Simulation summary

When Ti2HfO (Cmmm, No. 65) is calculated with DFT-HSE06, the calculated band gap is 0.00 eV.

We ran HISS on VAu3Te4 (P-43m, No. 215) (at the lattice parameters of Ag3VTe4) and found that its calculated band gap is 1.16 eV.

When NbWSe4 (Cm) (on the lattice of NbWTe4) is calculated with DFT-HSE06, the calculated band gap is 0.00 eV.

We ran SCAN+rVV10 on Ru2CaGeAs (I4mm, No. 107) and found that its calculated band gap is 0.00 eV.

When BiSn2Zn2P2As (C2, No. 5) is calculated with HISS, the calculated band gap is 0.88 eV.

When NiAl2Si (P63/mmc, No. 194) (at the lattice parameters of Mg2NiSi) is calculated with HISS, the calculated band gap is 0.00 eV.

When VTa3C2Si2 (Pm, No. 6) is calculated with DFT-HSE06, the calculated band gap is 0.00 eV.

When PdPt4 (R-3m, No. 166) is calculated with OFR2, the calculated band gap is 0.00 eV.